[DFT-PBEsol] Sr2GeSe4 (P2_1/m): ΔHf = -1.28 eV atom⁻¹
[r2SCAN-L] Ti2WNi (P4/mmm): ΔHf = -0.19 eV atom⁻¹
[PET-OMAD-S (machine-learned potential)] ZnInAlSeS3 (P1): ΔHf = -0.79 eV atom⁻¹
[DFT-HSE06] La2ScIn3Te6 (Cm): ΔHf = -1.12 eV atom⁻¹
[DFT-r2SCAN] MgAg2Zn (P4/mmm): ΔHf = -0.12 eV atom⁻¹
[DFT-HSE06] BaSr3Mg2Sb4 (Cm): ΔHf = -1.07 eV atom⁻¹
[DFT-HSE06] Sr6HfO8 (Fm-3m): ΔHf = -2.98 eV atom⁻¹
[PET-OMat-S (machine-learned potential)] Cu2SiSeTe2 (Cmc2_1): ΔHf = -0.12 eV atom⁻¹